Simulation summary

At the DFT (r2SCAN) level, a Mg-on-Zn substitution (5-fold site) in Ca3Cu3Zn8 (C2/m) (sublattice concentration 1/16) shows a ΔE_sub of 0.40 eV. At the hybrid DFT (HSE06) level, a neutral vacancy on the Zr sublattice (site 1 of 2) in OZr2 (P312) (36-atom supercell) shows an average DOS within approximately ±0.4 eV of the Fermi level of 0.306 states/eV per atom. According to DFT (r2SCAN), the BaP2RhTi (100) surface (I-4m2) (film 7.9 angstroms in thickness) has an average DOS within approximately ±0.2 eV of the Fermi level of 0.617 states/eV per atom. At the DFT-PBEsol level, Be3SeTe3Zn (Pmm2) shows a mean atomic volume of 22.1 A^3/atom. According to HISS, CaPSY (R3m) has a compression modulus of 72 GPa. At the DFT (r2SCAN) level, a neutral Ta-on-Hf antisite in C4HfTa3 (Cmmm) (vs. pure elements, 32 atoms/cell) shows a defect formation energy of 1.02 eV. At the DFT (LDA) level, the Al4Mo2Sc (101) surface (I4/mmm) (film 16.5 angstroms in thickness) shows an E_vac − EF of 4.73 eV. According to DFT-PBEsol, Ge2NSc2Ti2 (I4/mmm) has a compression modulus of 128 GPa.